Calculated properties

formula, space group, system, method, remark, lattice thermal conductivity at 200 K [W/(m K)], lattice thermal conductivity at 400 K [W/(m K)], lattice thermal conductivity at 600 K [W/(m K)]
4H-silicon carbide, P6₃mc, "sodium on the silicon site, 4H polytype, quasicubic silicon site, -3 charge state, defect density 1 × 10²⁰ cm⁻³, without phonon-electron scattering, orientational average", HSE06 (partly with r2SCAN force constants) + T-matrix and Boltzmann transport, "the same calculation in r2SCAN missed its lab check on dopants that give free carriers; the defect's scattering is probably a little low; from a small supercell, whose images affect the defect strongly", 414, 168, 111